Calculated properties

An O atom (in a molecule with no bond to the surface; bonded to C; accepting 2 H bonds from O) of intact adsorbed acetylacetone (enol) on (101) face of alpha-cristobalite SiO$_{2}$ with 2.4 O-bound trimethylsilyl groups and 2.4 OH groups per square nanometre (0.61 nm⁻² coverage) was studied in HSE06 ΔSCF on r2SCAN+rVV10 geometries (remark: not checked against measurements; one of several forms of this termination; at best metastable, as a reacted form is lower), where its ΔE$_{B}$(O 1s) vs. C-bound O in Hacac(g) equals -0.31 eV.
An O atom (neighbours Zn at 1.96 Å (which has 5 O), Zn at 2.05 Å (4 O), In at 2.16 Å (6 O), In at 2.24 Å (5 O)) in amorphous In-Ga-Zn oxide (In:Ga:Zn = 5:1:6) (defect-free, quenched sample 1) was studied in LAK ΔSCF on r2SCAN geometries (remark: not checked against measurements; a learned potential made the glass), where its O 1s core-level binding energy shift relative to the O average in the defect-free film equals -0.19 eV.
An O atom (bonded to N) of intact adsorbed NO on uncovered (111) face of rhodium (1.01 nm⁻² coverage) was studied in r2SCAN ΔSCF on r2SCAN+rVV10 geometries (remark: not checked against measurements), where its O 1s BE shift from O with 2 bonded H neighbors in H$_{2}$O vapor (WF of the adsorbate-free surface added) equals -4.09 eV, its O 1s BE shift due to initial-state effects, relative to O with bonds to 2 H in H$_{2}$O vapor, with the adsorbate-free surface's WF added equals 2.08 eV and its O 1s binding-energy shift due to final-state effects, relative to oxygen bonded to 2 hydrogen atoms in gaseous H$_{2}$O, after adding the work function of the surface without adsorbates equals -6.17 eV.
An O atom (neighbours Zn at 2.05 Å (which has 4 O), In at 2.16 Å (5 O), In at 2.32 Å (5 O), In at 2.32 Å (5 O)) in amorphous In-Ga-Zn-O (In:Ga:Zn = 2:1:2) (pristine structure from quench run 1) was studied in r2SCAN ΔSCF (remark: not checked against measurements; a learned potential made the glass), where its O 1s core-level binding energy shift relative to the O average in the defect-free film equals -0.57 eV.
An O atom (neighbours Ga at 1.89 Å (which has 5 O), In at 2.14 Å (6 O), In at 2.21 Å (6 O), In at 2.37 Å (5 O)) in amorphous In-Ga-Zn-O (In:Ga:Zn = 3:1:2) (pristine structure from quench run 7) was studied in HSE06 ΔSCF on r2SCAN geometries (remark: not checked against measurements; a learned potential made the glass), where its O 1s core-level binding energy shift relative to the O average in the defect-free film equals -0.20 eV.
Within r2SCAN ΔSCF, an O atom (neighbours Ga at 1.84 Å (which has 4 O), Zn at 2.00 Å (4 O), Zn at 2.03 Å (4 O), Zn at 2.04 Å (5 O)) in amorphous In-Ga-Zn-O (In:Ga:Zn = 1:3:6) (pristine structure from quench run 1) (remark: not checked against measurements; a learned potential made the glass) is found to have an O 1s core-level binding energy shift relative to the O average in the defect-free film of 0.08 eV.
An O atom (neighbours Ga at 1.96 Å (which has 4 O), Zn at 2.01 Å (4 O), Zn at 2.09 Å (4 O), In at 2.14 Å (5 O)) in amorphous In-Ga-Zn oxide (In:Ga:Zn = 2:2:1) (defect-free, quenched sample 5) was studied in r2SCAN ΔSCF (remark: not checked against measurements; a learned potential made the glass), where its O 1s core-level binding energy shift relative to the O average in the defect-free film equals 0.76 eV.
An O atom (of a hydroxyl; neighbours Ga at 1.89 Å (which has 4 O), Ga at 1.94 Å (5 O); H at 0.998 Å; 1.0 Å from the defect) at an O vacancy holding two H (charge +2; as one H on metal and a hydroxyl; the missing O was bonded to 3 Ga; nearest metals Ga at 1.8 Å, Ga at 1.9 Å, Ga at 2.2 Å, Ga at 2.8 Å and Ga at 2.9 Å) in Ga$_{2}$O$_{3}$ (amorphous) was studied in HSE06 ΔSCF on r2SCAN geometries (remark: a learned potential made the glass; without the cell's charged background, about 0.2 eV higher per unit of positive charge), where its O 1s core-level binding energy shift relative to the O average in the defect-free film equals 1.14 eV.